Computed values

- B2 Ga2 N5 Sc1 in R3m, no. 160, using the Ga2AlB2N5 cell parameters: DFT (PBEsol) strong-absorption edge at α = 10 × 10⁴ cm⁻¹ 3.509 eV, 589 nm reflectivity 20.67 %, index of refraction n for 589 nm light 2.667, imaginary refractive index (589 nm) 0.000, index of refraction n for 193 nm light 2.530, imaginary refractive index (193 nm) 1.171
- Ba1 Cu1 Te3 Y1 in Cmcm, no. 63: PET-OMAD-S (machine-learned potential) formation energy per atom -1.25 eV atom⁻¹
- Ga2 Ru8 Ta1 Zr5 in P2/m, no. 10, +0.8% equibiaxial strain in (100): DFT (r2SCAN) lattice parameter a 7.759 angstrom, b 4.536 angstrom, cell length c 7.868 angstrom, volumetric mass density 10.10 g/cc, avg. NN distance rNN 2.706 angstrom, shortest Ta–neighbor distance in the first coordination shell 2.690 angstrom
- monoclinic niobium ditelluride in C2/m, no. 12, +1.5% equibiaxial strain in (010): MACE-MPA-0 (machine-learned potential) E(ε) − E(0) 2.781 meV per atom, average in-plane normal stress (+ tensile, − compressive) 1.020 GPa
- C12H8N2O4 in P-1, no. 2: rVV10 arithmetic mean of the Voigt and Reuss shear moduli 14.14 GPa, Young's modulus E in the Hill approximation 36.57 GPa, VRH Poisson's ratio 0.293
- SrHfPb2O6 in F-43m: DD-RSH-CAM strong-absorption edge at α = 10 × 10⁴ cm⁻¹ 5.897 eV, 589 nm reflectivity 12.58 %, index of refraction n for 589 nm light 2.099, imaginary refractive index (589 nm) 0.000, index of refraction n for 193 nm light 3.219, imaginary refractive index (193 nm) 1.200
- Co1 Mo1 Ru3 Ti3 in P4mm, no. 99, (100) biaxial strain, ε∥ = +3%, ε⊥ = 0: hybrid DFT (HSE06) mean density of states in a window of roughly ±0.2 eV centred on EF 0.273 states/eV per atom, spin polarization near the Fermi level 8.20 %, largest local magnetic moment (spin contribution) 2.038 Bohr magnetons
- Ge5S2Se2Te in C2/m: hybrid DFT (HSE06) calculated minimum direct band gap 0.493 eV
- As1 F6 N1 S2 in C2/m, no. 12, pressurized to 2 GPa: r²SCAN+D3(BJ) volume 14.0 A^3/atom
- HfZrCu2Ga2 in P-6m2, P-6m2 order with 75% unlike pairs: DFT (r2SCAN) formation energy per atom -0.47 eV atom⁻¹
- In3 Mn1 Ni2 in P4/mmm, no. 123: DFT (PBEsol) formation energy per atom -0.01 eV atom⁻¹
- Mg1 O3 V1 in Cmcm, no. 63, (010) biaxial strain, ε∥ = -3%, ε⊥ = 0: DFT (r2SCAN) me* 2.30 m0